RhPSe in P213, No. 198 by r2SCAN → crystal density 7.15 g/cm^3, formation energy ΔEcp relative to the most competing phases 20 meV atom⁻¹, E_coh 4.52 eV per atom; vs measured: density 7.26 g/cm³ (pyrite type, 298 K, ordered, X-ray density)
intermetallic Pt2HfSn in P63/mmc, No. 194 by PBE → crystal density 15.03 g/cm^3, formation energy ΔEcp relative to the most competing phases 127 meV atom⁻¹, E_coh 5.96 eV per atom, D(EF) 0.65 per eV per atom
lithium titanium oxide (LiTi2O3) in Immm, No. 71 by r2SCAN → crystal density 4.62 g/cm^3, E_coh 6.06 eV per atom, D(EF) 0.074 per eV per atom
calcium iron oxide (Ca2Fe2O7) in Fd-3m, No. 227 by r2SCAN+U → crystal density 4.13 g/cm^3, formation energy ΔEcp relative to the most competing phases 145 meV atom⁻¹, D(EF) 0.13 per eV per atom
potassium copper tantalum sulfide (K2CuTaS4) in Fddd, No. 70 by r2SCAN+rVV10 → crystal density 3.65 g/cm^3, formation energy ΔEcp relative to the most competing phases -5 meV atom⁻¹, E_coh 4.57 eV per atom
yttrium copper boride (YCuB4) in Cmmm, No. 65 by PBE → crystal density 5.41 g/cm^3, formation energy ΔEcp relative to the most competing phases 129 meV atom⁻¹, E_coh 5.82 eV per atom, D(EF) 0.41 per eV per atom
K2NbO3(OH) in Cm, No. 8 by r2SCAN → crystal density 3.64 g/cm^3, formation energy ΔEcp relative to the most competing phases 2 meV atom⁻¹, E_coh 5.00 eV per atom
Rb2FeIO6 in Fm-3m, No. 225 by r2SCAN+rVV10 → crystal density 5.94 g/cm^3, formation energy ΔEcp relative to the most competing phases 131 meV atom⁻¹, E_coh 3.69 eV per atom
zirconium iridium silicide (Zr2Ir2Si) in C2/c, No. 15 by PBE → crystal density 11.36 g/cm^3, E_coh 7.25 eV per atom, D(EF) 0.59 per eV per atom
intermetallic FeCo3 in Pm-3m, No. 221 by r2SCAN → crystal density 8.73 g/cm^3, formation energy ΔEcp relative to the most competing phases 97 meV atom⁻¹, E_coh 4.72 eV per atom, D(EF) 0.54 per eV per atom
TaW5B2H in Amm2 by r2SCAN → crystal density 17.04 g/cm^3, formation energy ΔEcp relative to the most competing phases 112 meV atom⁻¹, E_coh 7.13 eV per atom, D(EF) 0.42 per eV per atom
VO(AsO4) in Cc by r2SCAN → crystal density 3.73 g/cm^3, formation energy ΔEcp relative to the most competing phases 14 meV atom⁻¹, E_coh 4.96 eV per atom
titanium vanadium tin boride (Ti2VSnB4) in P-6m2, No. 187 by r2SCAN → crystal density 5.92 g/cm^3, formation energy ΔEcp relative to the most competing phases 105 meV atom⁻¹, E_coh 6.06 eV per atom, D(EF) 0.41 per eV per atom
beryllium chloride (BeCl2) in I-43d, No. 220 by r2SCAN → crystal density 1.84 g/cm^3, formation energy ΔEcp relative to the most competing phases 31 meV atom⁻¹, E_coh 3.75 eV per atom; vs measured: BeCl2 (orthorhombic, Ibam): density 1.9 g/cm³ (298 K); BeCl2 (phase not stated): cohesive energy 1058.1 kJ/mol, or 3.6555 eV per atom (298 K, enthalpy of atomisation at 298.15 K)
intermetallic TaWNi3Ir3 in Pm, No. 6 by r2SCAN → crystal density 17.36 g/cm^3, E_coh 6.77 eV per atom, D(EF) 0.65 per eV per atom
CaLa4As2Te in I4/mcm, No. 140 by PBE → crystal density 6.23 g/cm^3, formation energy ΔEcp relative to the most competing phases 80 meV atom⁻¹, E_coh 4.52 eV per atom, D(EF) 0.81 per eV per atom
quadruple perovskite CaCu3Cr4O12 by r2SCAN → crystal density 5.57 g/cm^3, formation energy ΔEcp relative to the most competing phases 25 meV atom⁻¹, E_coh 4.99 eV per atom, D(EF) 0.58 per eV per atom
intermetallic CeIrPt2 in P4/mmm, No. 123 by r2SCAN → crystal density 17.25 g/cm^3, formation energy ΔEcp relative to the most competing phases 63 meV atom⁻¹, E_coh 6.44 eV per atom, D(EF) 0.80 per eV per atom
Mn4NiZnB4 in Pmm2 by r2SCAN → crystal density 6.92 g/cm^3, formation energy ΔEcp relative to the most competing phases 64 meV atom⁻¹, E_coh 4.74 eV per atom, D(EF) 0.40 per eV per atom
Sc4Ni5Sn4 in P-43m by PBE → crystal density 6.62 g/cm^3, E_coh 4.68 eV per atom, D(EF) 0.86 per eV per atom
potassium beryllium hydride (KBeH3) in Immm, No. 71 by r2SCAN → crystal density 0.87 g/cm^3, formation energy ΔEcp relative to the most competing phases 61 meV atom⁻¹, E_coh 2.59 eV per atom
Cs2NaUCl6 in Fm-3m by r2SCAN+rVV10 → crystal density 3.85 g/cm^3, formation energy ΔEcp relative to the most competing phases -27 meV atom⁻¹, E_coh 3.99 eV per atom
PdI3Cl in Cc, No. 9 by r2SCAN+rVV10 → crystal density 5.34 g/cm^3, formation energy ΔEcp relative to the most competing phases 73 meV atom⁻¹, E_coh 2.25 eV per atom
zirconium copper phosphide (Zr2CuP) in P21/m, No. 11 by r2SCAN → crystal density 6.73 g/cm^3, formation energy ΔEcp relative to the most competing phases -13 meV atom⁻¹, E_coh 5.60 eV per atom, D(EF) 0.64 per eV per atom
ruthenium platinum antimonide (Ru4Pt4Sb) in Cmmm, No. 65 by r2SCAN → crystal density 15.19 g/cm^3, formation energy ΔEcp relative to the most competing phases 38 meV atom⁻¹, E_coh 5.70 eV per atom, D(EF) 0.66 per eV per atom
perovskite InCrO3 by r2SCAN+rVV10 → crystal density 6.86 g/cm^3, formation energy ΔEcp relative to the most competing phases 32 meV atom⁻¹, E_coh 5.16 eV per atom
strontium manganese gallium oxide (Sr2MnGaO5) in Pmn21, No. 31 by r2SCAN → crystal density 5.10 g/cm^3, formation energy ΔEcp relative to the most competing phases 107 meV atom⁻¹, E_coh 5.16 eV per atom
lanthanum iron arsenide (La2Fe2As3) in P2/c, No. 13 by r2SCAN → crystal density 6.29 g/cm^3, formation energy ΔEcp relative to the most competing phases 82 meV atom⁻¹, E_coh 4.68 eV per atom, D(EF) 0.28 per eV per atom
actinium copper iridium oxide (Ac4Cu3IrO12) in C2/m, No. 12 by r2SCAN → crystal density 9.75 g/cm^3, formation energy ΔEcp relative to the most competing phases -6 meV atom⁻¹, E_coh 5.64 eV per atom
Li2Zn3O4 in P-4m2 by PBEsol → crystal density 4.80 g/cm^3
C3O3N3Br3 in Cm, No. 8 by r2SCAN+D4 → crystal density 2.96 g/cm^3, formation energy ΔEcp relative to the most competing phases 293 meV atom⁻¹
calcium copper iron oxide (Ca2CuFeO4) in Imma, No. 74 by r2SCAN+rVV10 → crystal density 3.98 g/cm^3, E_coh 5.27 eV per atom